First-principles data

crystal & symmetry & method & Debye temperature from elastic constants [K] \\
\hline
ordered Cd$_{0.75}$Hg$_{0.25}$S & P$\bar{4}$3m & Stillinger-Weber (force field) & 291.7 \\
SnGeSiN$_{4}$ & P2$_{1}$/m & SevenNet-l3i5 (machine-learned potential) & 475.4 \\
ordered Ta$_{0.5}$Nb$_{0.5}$Te$_{4}$ & P422 & GGA-PBE & 179.2 \\
NaLiNb2O6 & R3 & GGA-PBEsol & 519.6 \\
ordered MgAl$_{0.25}$In$_{0.75}$ & R$\bar{3}$m & PET-MAD-S 1.6 (machine-learned potential) & 265.9 \\
AlIn$_{2}$GaTe$_{3}$Se & Immm & SevenNet-l3i5 (machine-learned potential) & 196.2 \\
Ba$_{5}$SrGaBiO$_{2}$ & Pmm2 & SevenNet-l3i5 (machine-learned potential) & 158.4 \\
In$_{2}$AlPAs$_{2}$ & Cm & MACE-MPA-0 (machine-learned potential) & 273.9 \\
Mg$_{4}$Sn$_{3}$SiN$_{8}$ & P3m1 & MACE-MPA-0 (machine-learned potential) & 497.7 \\
ordered CaSe$_{0.75}$S$_{0.25}$ & Pm$\bar{3}$m & GGA-PBEsol & 360.1 \\
In2GaAlO6 & R3 & SevenNet-0 (machine-learned potential) & 488.9 \\
Ta$_{4}$SiC$_{3}$ & Pm$\bar{3}$m & MACE-MPA-0 (machine-learned potential) & 540.0 \\